crystal; symmetry; system; theory; remark; result
gas-phase dissociation WCl5(OEt)⁻ → WCl4(OEt) + Cl⁻; -; -; ωB97M-V//ωB97X-D3(BJ); "not checked against measurements; far from the other functionals"; ΔE_diss(0 K) 2.47 eV
the gas-phase reaction SiH3(nBu) → SiH2 + butane; -; -; PBE0-D3(BJ); -; "modulus of the imaginary harmonic frequency of the transition structure 1195 cm^-1; transition-state Si-H bond length (bond being broken) 1.501 Å; transition-state Si-C bond length (bond being broken) 2.262 Å; RTS(C-H) for bond formation 1.552 Å"
amorphous In-Ga-Zn-O (In:Ga:Zn = 1:4:1); -; "O atom (bonded to 3 Ga; 2.79 Å from the defect) at an O vacancy (charge 0; the missing O was bonded to 3 Ga; nearest metals Ga at 1.4 Å, Ga at 1.6 Å, Ga at 2.1 Å, Ga at 2.8 Å and Ga at 3.4 Å)"; HSE06 on r2SCAN geometries; "such values missed their lab check; a learned potential made the glass"; ¹⁷O quadrupole coupling constant (C_Q) 6.23 MHz
bare Si(100), with buckled dimers (p(2×2)) versus amorphous Al2O3 with 7.2 OH per nm²; -; initial uptake of SiH4 with no inhibitor, precursor at 10 Pa; transition-state theory on optB88-vdW//r2SCAN+rVV10 (no better than guessing on published processes); "r2SCAN+rVV10 missed its lab check on sticking probabilities; first steps on ideal surfaces, not a film's selectivity; one patch of a glass that a learned potential made; the slab has a lower form; this approach missed its lab check on selectivity; uptake on Al2O3 is rough"; "log10 of the ratio of the uptake rate on bare Si to that on Al2O3 at 400 °C 3.0; log10 of the ratio of the uptake rate on bare Si to that on Al2O3 at 500 °C 2.5"
the aqueous reaction H3PO4 + [Si(OH)3(OGa(OH)3)]⁻ → [P(O)(OH)2(OGa(OH)3)]⁻ + Si(OH)4; -; undissociated molecules at 1 mol/L in pure water, no explicit solvent; LC-ωPBE-D3(BJ)/SMD//B3LYP-D4; checked against only a few measurements; ΔG_rxn at 25 °C -36.8 kJ mol⁻¹
Mo(110) surface covered by half a monolayer of oxygen on triply coordinated sites in a (2×1) pattern; -; "reaction Hf(NMe2)4 → C8H23HfN4* + H* (by C-H scission, on the surface's metal atoms; Hf(NMe2)4 = tetrakis(dimethylamido)hafnium), lateral cell area 1.12 nm², under 10 Pa of gas"; transition-state theory on rev-vdW-DF2//r2SCAN+rVV10; "this method missed its lab check on sticking probabilities; a lower path may exist; crowded by its periodic images; other bonds change too; with estimated vibrations"; "log10(k_rev/s⁻¹) at 250 °C 8.9; base-10 logarithm of the reactive sticking coefficient, 250 °C 0.0"
YAG (Y3Al5O12); Ia-3d, No. 230; Si substituting for Al (Si_Al), at the 24d position, 4 × O at ⟨d⟩ = 1.77 Å; DD-RSH-CAM; -; "d_min(Si–O), q = +1 1.63 Å; Si dopant offset from the lattice site at q = +1 0.00 Å; d_min(Si–O), q = 0 1.62 Å; Si dopant offset from the lattice site at q = 0 0.02 Å"
Al5 Ba3; P63/mmc, No. 194; r2SCAN-relaxed structure; HSE06 + Boltzmann transport with a constant relaxation time; "the same calculation in r2SCAN missed its lab check on Hall coefficients for a constant mean free path; the mean Hall coefficient's sign depends on the scattering that is assumed"; "ordinary RH (B ∥ a, B → 0, 295 K) 2.06 ×10⁻¹⁰ m³/C; low-field ordinary Hall coefficient RH at 295 K for B ∥ c -11.3 ×10⁻¹⁰ m³/C; low-field ordinary Hall constant at 295 K, averaged over field directions (positive if hole-like) -2.40 ×10⁻¹⁰ m³/C"
loss of one H atom from adsorbed CH3NH to the surface, forming CH2NH* and H*, on Si-terminated WSi2(112) in the tetragonal phase; -; -; harmonic transition-state theory on RPBE//rev-vdW-DF2; -; "log10 of the forward rate constant in s⁻¹ at 200 °C -1.8; log10 of the forward rate constant in s⁻¹ at 300 °C 0.6; log10 of the forward rate constant in s⁻¹ at 400 °C 2.2; log10 of the reverse rate coefficient in s⁻¹ per surface site at 300 °C, for unit coverages of the reacting species 4.6"
rock-salt GaN co-doped with 12.5 at.% Zn and 12.5 at.% Ti (cation basis); -; zero pressure, one Ga36Zn6Ti6N48 SQS; HSE06 on r2SCAN+rVV10 geometries; not checked against measurements; "highest occupied level relative to that of the wurtzite phase, aligned at the anions 0.04 eV; CBM relative to wurtzite CBM (aligned at the anions) -0.05 eV"
transition state of the gas-phase silylation TiCpCl3 + SiH4 → Ti(SiH3)CpCl2 + HCl; -; singlet PES; ωB97X-D3(BJ); -; "imaginary frequency magnitude 381 cm^-1; Hirshfeld charge of the first reactant fragment 0.03 e"
second transition state in the aqueous cleavage of the Si-N bond of Si(NH2)3-NH2 (a cluster model of silicon nitride) by HF with acetic acid; -; "3 further explicit waters, etchant at 1 mol/L, its parts already together, associative path; at this point: H transfer"; ωB97M-V/SMD//B3LYP-D4; -; "Wiberg bond index of the Si–N bond to the leaving group 0.42; IAO atomic charge at the Si centre 1.79 e; IAO charge q(N) of the leaving atom -0.78 e"